DFT results

transition-state theory on rev-vdW-DF2//r²SCAN+rVV10 gives the reaction O-H* + Ru(chd)(CO)3 → O-Ru(CO)3(chd·H)* (Ru(chd)(CO)3 = tricarbonyl(1,3-cyclohexadiene)ruthenium) on non-crystalline TiO$_2$ with 4.1 surface OH groups per square nanometer (1.46 nm² cell, gas at 10 Pa) (remark: this method missed its lab check on sticking probabilities; one patch of a glass that a learned potential made; the product can fall back, so it assumes a further step that takes 1 s) a base-10 logarithm of the per-site net rate in s⁻¹ at 150 °C, assuming no competing reactions of -7.3, a base-10 logarithm of the per-site net rate in s⁻¹ at 250 °C, assuming no competing reactions of -8.9, a base-10 logarithm of the per-site net rate in s⁻¹ at 350 °C, assuming no competing reactions of -9.9 and a base-10 logarithm of the per-site net rate in s⁻¹ at 450 °C, assuming no competing reactions of -10.7. transition-state theory on r²SCAN+rVV10 gives the reaction O-[C3H9Si]* + MoOF4 → O-MoOF3* + [C3H9Si]F at a full inhibitor layer of (dimethylamino)trimethylsilane (bound by SiMe3(NMe2) + H* → SiC3H9* + C2H7N; 2.8 per nm²) on non-crystalline SiO$_2$ with 4.1 surface OH groups per square nanometer (1.45 nm² cell, gas at 10 Pa) (remark: not checked against measurements; an unconfirmed saddle; one patch of a glass that a learned potential made; the separated products may be too high; the slab has a lower form; with estimated vibrations) a base-10 logarithm of the per-site net rate in s⁻¹ at 250 °C, assuming no competing reactions of -7.0, a base-10 logarithm of the per-site net rate in s⁻¹ at 400 °C, assuming no competing reactions of -5.6 and a base-10 logarithm of the per-site net rate in s⁻¹ at 550 °C, assuming no competing reactions of -4.7. transition-state theory on r²SCAN+rVV10 gives the reaction AlCl3 → AlCl2* + Cl* at a full inhibitor layer of aniline (bound by aniline → C6H6N* + ½ H2; 2.0 per nm²), less one molecule per cell, on clean tungsten (110) surface (1.48 nm² cell, gas at 10 Pa) (remark: not checked against measurements; the product can fall back, so it assumes a further step that takes 1 s; with estimated vibrations) a base-10 logarithm of the per-site net rate in s⁻¹ at 150 °C, assuming no competing reactions of 3.1, a base-10 logarithm of the per-site net rate in s⁻¹ at 250 °C, assuming no competing reactions of 2.5 and a base-10 logarithm of the per-site net rate in s⁻¹ at 350 °C, assuming no competing reactions of 2.1. transition-state theory on optB88-vdW//r²SCAN+rVV10 gives the reaction N-H* + RuCp2 → N-Ru(C5H5)* + CpH (RuCp2 = bis(cyclopentadienyl)ruthenium) at a full inhibitor layer of butanal (bound by butanal → C4H8O*; 0.9 per nm²) on amorphous Si$_3$N$_4$ with 4.3 NH$_2$ and 4.3 NH per 100 Å² of surface (1.16 nm² cell, gas at 10 Pa) (remark: not checked against measurements; its edge-sharing tetrahedra may be unusually reactive; one patch of a glass that a learned potential made; the slab has a lower form; with estimated vibrations) a base-10 logarithm of the per-site net rate in s⁻¹ at 150 °C, assuming no competing reactions of -17.2, a base-10 logarithm of the per-site net rate in s⁻¹ at 250 °C, assuming no competing reactions of -13.3 and a base-10 logarithm of the per-site net rate in s⁻¹ at 350 °C, assuming no competing reactions of -11.1. transition-state theory on ωB97M-V//r²SCAN+rVV10 predicts that the reaction O-[C4H12NSi]* + Hf(NMe2)4 → O-Hf(NMe2)3* + [C4H12NSi]NMe2 (Hf(NMe2)4 = tetrakis(dimethylamido)hafnium) at a full inhibitor layer of bis(dimethylamino)dimethylsilane (bound by SiMe2(NMe2)2 + H* → SiC4H12N* + C2H7N; 1.8 per nm²), less one molecule per cell, on non-crystalline Al$_2$O$_3$ with 7.2 surface OH groups per square nanometer (1.11 nm² cell, gas at 10 Pa) (remark: not checked against measurements; crowded by its periodic images; from a constrained structure, not a true saddle; one patch of a glass that a learned potential made; the slab has a lower form; with estimated vibrations) has a base-10 logarithm of the per-site net rate in s⁻¹ at 150 °C, assuming no competing reactions of -4.2, a base-10 logarithm of the per-site net rate in s⁻¹ at 250 °C, assuming no competing reactions of -4.3 and a base-10 logarithm of the per-site net rate in s⁻¹ at 350 °C, assuming no competing reactions of -4.5. transition-state theory on r²SCAN+rVV10 gives the reaction RuO4 → RuO3* + O* at a full inhibitor layer of (dimethylamino)dimethyl(octyl)silane (bound by SiMe2(nOct)(NMe2) → SiC12H28N* + ½ H2; 1.3 per nm²), less one molecule per cell, on clean copper (111) surface (1.48 nm² cell, gas at 10 Pa) (remark: not checked against measurements; the product can fall back, so it assumes a further step that takes 1 s; with estimated vibrations) a base-10 logarithm of the per-site net rate in s⁻¹ at 150 °C, assuming no competing reactions of -5.8, a base-10 logarithm of the per-site net rate in s⁻¹ at 250 °C, assuming no competing reactions of -4.5 and a base-10 logarithm of the per-site net rate in s⁻¹ at 350 °C, assuming no competing reactions of -3.7. transition-state theory on HSE06-D3(BJ)//r²SCAN+rVV10 predicts that the reaction HfCl4 → HfCl3* + Cl* at a full inhibitor layer of butanethiol (bound by BuSH + OH* → C4H9S* + H2O; 3.3 per nm²) on non-crystalline HfO$_2$ with 6.7 surface OH groups per square nanometer (1.19 nm² cell, gas at 10 Pa) (remark: not checked against measurements; an unconfirmed saddle; one patch of a glass that a learned potential made; the product can fall back, so it assumes a further step that takes 1 s; with estimated vibrations) has a base-10 logarithm of the per-site net rate in s⁻¹ at 150 °C, assuming no competing reactions of -8.3, a base-10 logarithm of the per-site net rate in s⁻¹ at 250 °C, assuming no competing reactions of -6.6 and a base-10 logarithm of the per-site net rate in s⁻¹ at 350 °C, assuming no competing reactions of -6.1. transition-state theory on optB88-vdW//r²SCAN+rVV10 gives the reaction MoO2Cl2 → MoOCl2* + O* at a full inhibitor layer of pyridine (bound by pyridine → pyridine*; 2.5 per nm²) on bare Ru(0001) (1.57 nm² cell, gas at 10 Pa) (remark: not checked against measurements; the product can fall back, so it assumes a further step that takes 1 s; with estimated vibrations) a base-10 logarithm of the per-site net rate in s⁻¹ at 250 °C, assuming no competing reactions of -9.4, a base-10 logarithm of the per-site net rate in s⁻¹ at 400 °C, assuming no competing reactions of -7.5 and a base-10 logarithm of the per-site net rate in s⁻¹ at 550 °C, assuming no competing reactions of -8.2. transition-state theory on HSE06-D3(BJ)//r²SCAN+rVV10 predicts that the reaction Ru(PhEt)(Et-chd·H)* + H2 → RuH(PhEt)(Et-chd·H)* + H* (with that H on an atom that held the fragment) on Cu2O(100) with 5.6 bridging OH per nm² (a model of copper's native oxide), carrying the product of O-H* + Ru(PhEt)(Et-chd) → O-Ru(PhEt)(Et-chd·H)* (1.43 nm² cell, gas at 10 Pa) (remark: not checked against measurements; a by-product's leaving isn't counted; a lower path may exist; a product has no bond to the surface, and might desorb; other bonds change too; with estimated vibrations) has a base-10 logarithm of the per-site net rate in s⁻¹ at 150 °C, assuming no competing reactions of -10.6, a base-10 logarithm of the per-site net rate in s⁻¹ at 250 °C, assuming no competing reactions of -7.8, a base-10 logarithm of the per-site net rate in s⁻¹ at 350 °C, assuming no competing reactions of -5.9 and a base-10 logarithm of the per-site net rate in s⁻¹ at 450 °C, assuming no competing reactions of -4.5. transition-state theory on rev-vdW-DF2//r²SCAN+rVV10 gives the reaction [C2H5O]* + Ru(PhEt)(Et-chd) → [C2H5O]Ru(PhEt)* + Et-chd (Ru(PhEt)(Et-chd) = (1-ethyl-1,4-cyclohexadiene)(ethylbenzene)ruthenium) at a full inhibitor layer of ethanol (bound by EtOH → C2H5O* + ½ H2; 6.7 per nm²), less one molecule per cell, on clean TiN(100) (1.78 nm² cell, gas at 10 Pa) (remark: not checked against measurements; from a constrained structure, not a true saddle; its electronic state is in doubt; the final products' energy is unknown; with estimated vibrations) a base-10 logarithm of the per-site net rate in s⁻¹ at 150 °C, assuming no competing reactions of -45.0, a base-10 logarithm of the per-site net rate in s⁻¹ at 250 °C, assuming no competing reactions of -36.7 and a base-10 logarithm of the per-site net rate in s⁻¹ at 350 °C, assuming no competing reactions of -31.0. transition-state theory on r²SCAN+rVV10 predicts that the reaction MoCl5 → MoCl4* + Cl* at a full inhibitor layer of (dimethylamino)trimethylsilane (bound by SiMe3(NMe2) + H* → SiC3H9* + C2H7N; 2.7 per nm²) on amorphous WO3 with 4.1 OH per nm² (a model of tungsten's native oxide) (1.46 nm² cell, gas at 10 Pa) (remark: not checked against measurements; a higher saddle may lie on the way; a surface atom is drawn up, over an unknown barrier; an unconfirmed saddle; one patch of a glass that a learned potential made; the product can fall back, so it assumes a further step that takes 1 s; with estimated vibrations) has a base-10 logarithm of the per-site net rate in s⁻¹ at 250 °C, assuming no competing reactions of -11.2, a base-10 logarithm of the per-site net rate in s⁻¹ at 400 °C, assuming no competing reactions of -11.7 and a base-10 logarithm of the per-site net rate in s⁻¹ at 550 °C, assuming no competing reactions of -12.0. transition-state theory on rev-vdW-DF2//r²SCAN+rVV10 gives the reaction Hf(NMe2)4 → Hf(NMe2)3* + NMe2* (Hf(NMe2)4 = tetrakis(dimethylamido)hafnium) on unpassivated (111)-oriented CoSi$_2$ with a terminal Si-Co-Si trilayer (1.10 nm² cell, gas at 10 Pa) (remark: this method missed its lab check on sticking probabilities; crowded by its periodic images; the product can fall back, so it assumes a further step that takes 1 s) a base-10 logarithm of the per-site net rate in s⁻¹ at 150 °C, assuming no competing reactions of -2.9, a base-10 logarithm of the per-site net rate in s⁻¹ at 250 °C, assuming no competing reactions of -2.3, a base-10 logarithm of the per-site net rate in s⁻¹ at 350 °C, assuming no competing reactions of -2.0 and a base-10 logarithm of the per-site net rate in s⁻¹ at 450 °C, assuming no competing reactions of -2.1.